{"compound": "Pd2CuSn", "space_group": "P4/mmm", "system": "neutral point defect Cu_Sn, 32-atom cell, chemical potentials of the pure elements", "method": "PET-OMat-S (machine-learned potential)", "formation energy [eV]": 0.72}
{"compound": "Ru2CuAl3", "space_group": "P4/nmm", "system": "(100) slab, 10.6 Å thick film", "method": "v2-sregTM", "work function [eV]": 4.90}
{"compound": "La3Co", "space_group": "Pnma", "system": "(100) slab, 3.5 Å thick film", "method": "hybrid DFT (HSE06)", "work function [eV]": 2.56}
{"compound": "Cs3Au2Br", "space_group": "P4/mmm", "system": "(110) surface, 11.9 Å film", "method": "vdW-DF2", "electron affinity [eV]": 2.40}
{"compound": "Rb2ScAlF4Cl4", "space_group": "I4/mmm", "method": "DFT (LDA)", "hole mass (harmonic mean over directions) [m_e]": 1.401, "shear modulus (Hill average) [GPa]": 32.64, "Young's modulus (Hill average) [GPa]": 82.53, "highest zone-centre vibration of the computed cell [cm⁻¹]": 598.3, "energy of mixing from RbScF2Cl2 and RbAlF2Cl2 in the P4/mmm structure [meV/atom]": -8.156, "Poisson's ratio (Hill average)": 0.264}
{"compound": "Ag3Zn4Al4", "space_group": "P-1", "system": "neutral point defect H_i, 33-atom simulation cell", "method": "hybrid DFT (HSE06)", "density of states within about 0.4 eV of the Fermi level [states/eV per atom]": 0.246}
{"compound": "Ta4CoP", "space_group": "P4/mcc", "system": "point defect Te_P, sublattice concentration 1/4", "method": "AM05", "density of states within about 0.4 eV of the Fermi level [states/eV per atom]": 0.701}
{"compound": "ordered Ta0.6Nb0.4W", "space_group": "P2/m", "system": "neutral point defect Nb_W (next to 2 Nb, 2 Ta and 4 W), 40-atom cell, chemical potentials of the pure elements", "method": "DFT (PBEsol)", "formation energy [eV]": 0.13}
{"compound": "AuGaS2", "space_group": "R-3m", "system": "N substituting for S, 1 in 14", "method": "DFT (r2SCAN)", "substitution energy [eV]": 2.60}
{"compound": "HoOH", "space_group": "F-43m", "method": "PBEsol+SOC", "largest spin moment on one atom [μB]": 3.708, "largest orbital moment on one atom, in size [μB]": 3.271}
{"compound": "TaNb3O10", "space_group": "Pm", "method": "DFT (PBEsol)", "volume [Å³ per atom]": 17.3}
{"compound": "YAuAgIn", "space_group": "F-43m", "method": "DFT (PBEsol)", "bulk modulus [GPa]": 99}
{"compound": "Ba2Ca2Ag4TeS3F4", "space_group": "I4mm", "method": "hybrid DFT (HSE06)", "calculated band gap [eV]": 2.06}
{"compound": "BaAu4In6", "space_group": "P-6m2", "system": "neutral H interstitial, 33-atom cell, from the pure elements", "method": "SOGGA", "remark": "doubtful: it includes the strain energy of another functional's geometry", "formation energy [eV]": 0.30}
{"compound": "TiSiO4", "space_group": "P-421m", "system": "neutral point defect O_i, 48-atom cell, chemical potentials of the pure elements", "method": "MACE-MPA-0 (machine-learned potential)", "formation energy [eV]": 2.45}
{"compound": "LiNbO3-type ZnGeO3", "method": "SevenNet-l3i5+D3(BJ) (machine-learned potential)", "shear modulus (Hill average) [GPa]": 94.86, "Young's modulus (Hill average) [GPa]": 246.1, "elastic constant C11 [GPa]": 371.7, "elastic constant C12 [GPa]": 170.1, "elastic constant C13 [GPa]": 118.3, "elastic constant C33 [GPa]": 289.5}
{"compound": "IrPtGe4", "space_group": "I41/amd", "method": "DFT (PBEsol)", "volume [Å³ per atom]": 17.5}
{"compound": "HHgOF", "space_group": "P212121", "system": "point defect N_O, sublattice concentration 1/8", "method": "r²SCAN+rVV10", "net spin moment of the cell [μB]": 1, "largest spin moment on one atom [μB]": 0.210}
{"compound": "Ti4Co3", "space_group": "R-3", "system": "Nb substituting for Ti (next to 7 Co and 7 Ti), 1 in 16", "method": "DFT (r2SCAN)", "remark": "doubtful", "largest spin moment on one atom [μB]": 1.400}
{"compound": "Ta2MoGa2", "space_group": "P4/mbm", "system": "(100) slab, 10.0 Å thick film", "method": "DFT (r2SCAN)", "work function [eV]": 4.46}
{"compound": "K6InTe4Cl", "space_group": "P63mc", "system": "point defect Sb_Te (4-fold site), sublattice concentration 1/8", "method": "hybrid DFT (HSE06)", "remark": "doubtful: it includes the strain energy of another functional's geometry", "substitution energy [eV]": 2.40}
{"compound": "AcMnOTe2", "space_group": "C2/m", "system": "neutral point defect Ar_i, 30-atom cell, chemical potentials of the pure elements", "method": "DFT (PBEsol)", "remark": "not the ground state", "formation energy [eV]": 4.37}
{"compound": "MgCdHg3S5", "space_group": "R3m", "method": "PBEsol+D3", "remark": "doubtful: the gap is so narrow that the bands may be inverted", "electron effective mass [electron masses]": 0.05}
{"compound": "MgMoF6", "space_group": "C2/m", "system": "sheet, 1 layer", "method": "r²SCAN+D3(BJ)-ATM", "magnetic moment [μB per atom]": 0.25}
{"compound": "BaRh2Zn", "space_group": "R3m", "system": "neutral Rh-on-Zn antisite, 32-atom cell", "method": "DFT (r2SCAN)", "density of states within about 0.4 eV of the Fermi level [states/eV per atom]": 0.826}
{"compound": "Ti3Cu2Ga", "space_group": "P4/mmm", "method": "HSE12s", "calculated band gap [eV]": 0.00}
{"compound": "Zr6N2O", "space_group": "Pnnm", "system": "neutral O vacancy, 36-atom cell, from the pure elements", "method": "r²SCAN+D3(BJ)-ATM", "remark": "doubtful: it includes the strain energy of another functional's geometry", "formation energy [eV]": 5.83}
{"compound": "FeCo5", "space_group": "P-62m", "method": "DFT (LDA)", "density of states within about 0.2 eV of the Fermi level [states/eV per atom]": 1.292, "spin polarisation near the Fermi level [%]": -23.63, "largest spin moment on one atom [μB]": 2.358}
{"compound": "InSiTe3", "system": "Ga substituting for In in a sheet, 1 in 6", "method": "DFT (PBEsol)", "electron affinity [eV]": 4.53}
{"compound": "HfNiGe", "space_group": "F-43m", "method": "SevenNet-l3i5 (machine-learned potential)", "shear modulus (Hill average) [GPa]": 37.16, "Young's modulus (Hill average) [GPa]": 102.2, "elastic constant C11 [GPa]": 196.6, "elastic constant C12 [GPa]": 105.1, "elastic constant C44 [GPa]": 32.33, "Poisson's ratio (Hill average)": 0.374}
{"compound": "Cs2NaLiTe2", "space_group": "P-4m2", "method": "PET-OMat-S+D3(BJ) (machine-learned potential)", "bulk modulus [GPa]": 17}
{"compound": "Nb10Si6C", "space_group": "P-31m", "method": "TASK", "density of states within about 0.4 eV of the Fermi level [states/eV per atom]": 0.424}